Calculated properties

## orthorhombic titania (001) (Pnma), thickness t = 18.1 Å
Buckingham (force field) results
surface energy: 0.73 J/m²
experimental value: TiO2 (rutile, P42/mnm): mean surface energy 2.2 J/m² (anhydrous surface)

## La2IrPt3Si4 (P-4m2), neutral La-on-Pt antisite (4-fold site), 40-atom cell
PBEsol results
density of states within about 0.4 eV of the Fermi level: 0.460 states/eV per atom

## triclinic ordered Ga0.625Al0.375P0.125As0.875 (P1), bismuth-for-arsenic substitution (Bi_As) (site 6 of 7), sublattice concentration 1/14
PBEsol results
substitution energy: 1.45 eV

## monoclinic Ga3Ge3La2Pt2 (C2)
r2SCAN results
density: 9.054 g/cm³
mean distance to the nearest neighbour: 2.637 Å
lattice constant a: 6.295 Å
lattice constant b: 10.13 Å
lattice constant c: 6.298 Å
β of the conventional cell: 90.38 °

## 1T-Ta2CS2 (P-3m1), sheet, 1 layer
PET-OMAD-S (machine-learned potential) results
remark: doubtful: it includes the strain energy of another functional's geometry
energy of formation: -1.02 eV per atom

## tetragonal Al5Co4Pd (110) (P4/mmm), thickness t = 7.9 Å
WC results
work function: 4.75 eV

## rhombohedral tin carbide (11-20) (R-3m), thickness t = 5.3 Å
r²SCAN+rVV10 results
density of states within about 0.2 eV of the Fermi level: 0.341 states/eV per atom

## rhombohedral In5Sn (R32), neutral vacant tin site (Va_Sn), 24-atom supercell, Sn-rich conditions
PBEsol results
defect formation energy: 0.41 eV

## orthorhombic IrSiTi (Pnma), hafnium-for-titanium substitution (Hf_Ti), 12.5% Hf doping
PBEsol results
density of states within about 0.4 eV of the Fermi level: 0.623 states/eV per atom

## Pd4Au5 (I4/mmm), (110) surface, 12.0 Å film
r2SCAN results
density of states within about 0.2 eV of the Fermi level: 0.637 states/eV per atom

## Ge2BiSbS2Te3 (Cm)
rev-vdW-DF2 results
hole mass (harmonic mean over directions): 0.416 m_e
energy of mixing from Ge2Bi2S2Te3 and Ge2Sb2S2Te3 in the R3m structure: -0.862 meV/atom

## hexagonal Ag6BaSr2 (P6/mmm)
LDA results
calculated band gap: 0.00 eV

## tetragonal BaMgO2 (100) (P4/nmm), thickness t = 9.8 Å
OFR2 results
ionization potential: 3.96 eV

## Ba2Al7Ge (P-4m2), neutral Al vacancy (site 4 of 5), 40-atom cell
HSE06 results
density of states within about 0.4 eV of the Fermi level: 0.267 states/eV per atom

## monoclinic Ag3Pd4Ta2 (C2/m)
PET-OMAD-S (machine-learned potential) results
energy of formation: -0.20 eV per atom

## chalcopyrite CuAlSe2 (I-42d), Sn substituting for Se, 1 in 16
r2SCAN results
substitution energy: 3.32 eV

## MnAu5In (P4/mmm)
TM results
density of states within about 0.4 eV of the Fermi level: 0.436 states/eV per atom
spin polarisation near the Fermi level: -22.82 %
largest spin moment on one atom: 4.141 μB

## orthorhombic Ba5Pd2Sn (Fmmm), potassium-for-barium substitution (K_Ba) (site 3 of 3), sublattice concentration 1/20
LDA results
remark: doubtful
net spin moment of the cell: 0.016 μB
largest spin moment on one atom: 0.001 μB

## TaNb2C3 (P4/nmm), (100) surface, 4.7 Å film
PBEsol results
calculated band gap: 0.00 eV

## hexagonal HfSiTi (10-10) (P-62m), thickness t = 6.0 Å
r2SCAN results
density of states within about 0.2 eV of the Fermi level: 1.303 states/eV per atom

## CoPt3, film, in (111) orientation,, approximately 11 Å thick, with Ti on the outermost Co sites
PBEsol+DMFT results
largest lasting moment of a d shell in the paramagnet: 1.641 μB
largest instantaneous moment of a d shell: 1.928 μB
mass enhancement of the quasiparticles: 2.337

## SrMgCu2 (P63/mmc), neutral Cu vacancy, 32-atom cell
r2SCAN results
mean outward shift of the defect site's first shell of neighbours: 0.001 Å
largest shift of a host atom: 0.138 Å

## orthorhombic Rh8Sb2Zr (001) (Immm), thickness t = 6.1 Å
r2SCAN results
density of states within about 0.2 eV of the Fermi level: 1.236 states/eV per atom

## NiCuC4N4, neutral C vacancy in a sheet, 20-atom cell
HSE06 results
remark: doubtful
calculated widest gap near the Fermi level: 1.966 eV

## orthorhombic Ge2Pd2Pt (010) (Cmc21), thickness t = 20.4 Å
rev-vdW-DF2 results
density of states within about 0.2 eV of the Fermi level: 0.304 states/eV per atom

## rhombohedral Cr6W7 (10-11) (R-3m), thickness t = 8.2 Å
PBEsol results
density of states within about 0.2 eV of the Fermi level: 1.149 states/eV per atom

## monoclinic Bi2Rh2Sr (100) (P21/m), thickness t = 9.6 Å
WC results
work function: 3.83 eV

## trigonal CGe3Sn2 (P3m1), nitrogen-for-carbon substitution (N_C), sublattice concentration 1/4
r2SCAN results
density of states within about 0.4 eV of the Fermi level: 0.161 states/eV per atom

## tetragonal AuPt3Si4Sr2 (P-4m2), neutral vacant gold site (Va_Au), 40-atom supercell, referenced to the pure elements
PBEsol results
defect formation energy: 1.23 eV

## orthorhombic Al2Ti (Cmmm), copper-for-aluminum substitution (Cu_Al) (site 3 of 3), sublattice concentration 1/24
r²SCAN+rVV10 results
substitution energy: 0.53 eV

## AgCu5 (P4/mmm), neutral Cu vacancy (site 1 of 3), 54-atom cell
N12 results
density of states within about 0.4 eV of the Fermi level: 0.281 states/eV per atom

## monoclinic Al3Au7La2 (P2/m), neutral boron interstitial defect (B_i), 24-atom supercell, referenced to the pure elements
r²SCAN+SOC results
remark: doubtful: it includes the strain energy of another functional's geometry
defect formation energy: 1.84 eV